{"formula": "gaseous Ru(cod)", "case": "name: (1,5-cyclooctadiene)ruthenium", "xc": "binary-encounter-Bethe (BEB) theory on Hartree-Fock orbitals with an ωB97M-V threshold", "remark": "not checked against measurements; Hartree-Fock's electronic state may differ from DFT's", "total electron-impact ionization cross section at 8 eV [Å²]": 0.438, "total electron-impact ionization cross section at 10 eV [Å²]": 1.37, "total electron-impact ionization cross section at 12 eV [Å²]": 3.03, "total electron-impact ionization cross section at 15 eV [Å²]": 6.18, "total electron-impact ionization cross section at 20 eV [Å²]": 11.9, "total electron-impact ionization cross section at 30 eV [Å²]": 19.8}
{"formula": "the gas-phase reaction cyclo[C(CH2CH3)(SiH3)CHCHCHCH] → cyclo[CH(CH2CH3)CHCHCHCH] + SiH2", "xc": "CCSD(T)//PBE0-D3(BJ)", "remark": "not checked against measurements", "reaction enthalpy at 298 K [kJ/mol]": 240.3}
{"formula": "clean W(110)", "case": "reaction C2H3O2* → CH3* + CO2 at a full inhibitor layer of acetic acid (bound by AcOH → C2H3O2* + ½ H2; 7.4 per nm²), 1.48 nm² of surface per supercell", "xc": "optB88-vdW//r2SCAN+rVV10", "remark": "r2SCAN+rVV10 missed its lab check on layers' densities and losses", "reaction energy (to the adsorbed products) [eV]": 3.05, "reaction energy (to the separated products) [eV]": 2.83, "desorption energy of the gaseous product [eV]": -0.22}
{"formula": "α-cristobalite SiO2(101) with 4.9 Si-H per nm²", "case": "etch step (*O)3SiH + HF(g) + NH3(g) → (*O)3SiF + H2(g) + NH3(g) (HF replacing H, with NH3 as the proton's relay), simulation box with 1.63 nm² in-plane area", "xc": "HSE06-D3(BJ)//r2SCAN+rVV10", "remark": "r2SCAN+rVV10 missed its lab check on barriers; a higher saddle may lie on the way; the saddle covers only a later part of the step", "activation barrier (from the adsorbed state) [eV]": 0.74, "transition-state energy (relative to the separated reactants) [eV]": -0.16}
{"formula": "a-HfO2 with a surface OH coverage of 6.7 per nm²", "case": "(cyclopentadienyl)tris(dimethylamido)hafnium adsorbed on a full inhibitor layer of butylamine (bound by BuNH2 + OH* → C4H10N* + H2O; 4.2 per nm²), less one molecule per cell,, A = 1.19 nm², P = 10 Pa", "xc": "transition-state theory on r2SCAN+rVV10", "remark": "not checked against measurements; one patch of a glass that a learned potential made; with estimated vibrations", "log10 of the equilibrium fractional coverage by the intact molecule, ignoring reactions (250 °C)": -8.3}
{"formula": "Σ43 (335)[1-10] symmetric tilt grain boundary in rock-salt TaC", "xc": "LAK + Landauer transport", "remark": "the same calculation in r2SCAN missed its lab check on pure metals' clean boundaries", "specific resistance [fΩ m²]": 1.16, "mean electron reflection probability [%]": 56.6, "Landauer conductance per area [×10¹⁵ S/m²]": 0.4895}
{"formula": "beta-trisilicon tetranitride", "sg": "P63/m, No. 176", "case": "interstitial carbon, charge +3, spin 1/2, about Cs symmetry, nucleus: Si with 4 N at 1.72 to 1.75 Å, 4.32 Å from the atom with the most spin", "xc": "HSE06", "net spin on the atom (in its Voronoi cell) [electrons]": 0.006, "net s spin on the atom (in its PAW sphere) [electrons]": 0.002, "net p spin on the atom (in its PAW sphere) [electrons]": 0.004, "net d spin on the atom (in its PAW sphere) [electrons]": 0.001}
{"formula": "B4 zinc(II) oxide", "case": "nitrogen incorporated on the oxygen sublattice, charge 0, spin 1/2, about Cs symmetry, nucleus: N with 4 Zn at 1.96 to 2.01 Å, part of the defect and with the most spin", "xc": "r2SCAN on HSE06 geometries", "remark": "its structure isn't quite that of the measured centre", "quadrupole coupling eQVzz/h of ¹⁴N [MHz]": 4.68, "net spin on the atom (in its Voronoi cell) [electrons]": 0.602}
{"formula": "gaseous Ni(CO)3(N2)", "case": "name: tricarbonyl(dinitrogen)nickel", "xc": "B2GP-PLYP-D3(BJ)//ωB97X-D3(BJ)", "remark": "not checked against measurements; the double hybrid and the other functionals disagree; an electronic state is unsure", "vertical ionization energy [eV]": 10.24}
{"formula": "the gas-phase dissociation InCl(OMe) → In(OMe) + Cl", "xc": "r2SCAN-D4//ωB97X-D3(BJ)", "remark": "not checked against measurements", "bond dissociation energy at 0 K [eV]": 2.23}
{"formula": "ligand-exchange intermediate for MoO2Br2(g) + AlI3(g) → MoO2BrI(g) + AlBrI2(g)", "case": "2S+1 = 1, both reactant-side and product-side bonds present", "xc": "PW6B95-D3(BJ)//ωB97X-D3(BJ)", "remark": "not checked against measurements", "enthalpy at 298 K relative to the separated reactants [kJ/mol]": -49.4}
{"formula": "aqueous Al-N scission with OH⁻ as the etching species (Al(OH)2(H2O)-NHAl(OH)2(H2O) cluster for AlN)", "case": "hydrolysis reaction, 3 additional explicit waters, etchant concentration 1 mol/L", "xc": "ωB97M-V/C-PCM//B3LYP-D4", "remark": "this method missed its lab check; includes the metal's uptake of water; the metal may hold too few waters; forms with a further bridge, which can be much lower, were left out", "Gibbs energy of the reactant complex relative to the separated reactants (25 °C) [kJ/mol]": -66.7, "Gibbs energy of the transition state relative to the separated reactants (Al-N breaks, 25 °C) [kJ/mol]": -28.0, "Gibbs energy of the product complex relative to the separated reactants (25 °C) [kJ/mol]": -99.2}
{"formula": "gaseous Rh(O2CH)", "case": "name: (formato)rhodium", "xc": "r2SCAN-D4//ωB97X-D3(BJ)", "remark": "not checked against measurements; a ground state's spin is unsure", "adiabatic electron affinity [eV]": 1.17, "anion vertical detachment energy [eV]": 1.53}
{"formula": "CuAl2", "sg": "I4/mcm", "case": "interstitial Cl, most stable site, Cl next to 4 Al, Cl taken from Cl2 gas", "xc": "r2SCAN+rVV10 on rescaled r2SCAN geometries", "remark": "not checked against measurements", "solution energy (without zero-point energy) [eV]": 1.09, "solution energy (with zero-point energy from r2SCAN) [eV]": 1.12}
{"formula": "cyclo[CCH(O)CH2CH2CHCH] surface species on ruthenium (10-11)", "xc": "optB88-vdW//rev-vdW-DF2", "remark": "the same calculation in rev-vdW-DF2 missed its lab check", "formation energy (against H2O(g), CH4(g) and H2(g)) [eV]": 4.53}
{"formula": "4H-carborundum", "case": "phosphorus incorporated on the silicon sublattice neighboring a carbon interstitial, 4H polytype, charge 0, spin 1/2, on the hexagonal site of Si, about Cs symmetry, nucleus: Si with 5 C at 1.86 to 2.21 Å, 2.21 Å from the atom with the most spin, mean of 2 alike", "xc": "HSE06", "remark": "the isotropic part lacks core polarization", "isotropic ²⁹Si hyperfine coupling a [MHz]": -46.1, "axial ²⁹Si hyperfine coupling b (A∥ = a + 2b) [MHz]": -3.08}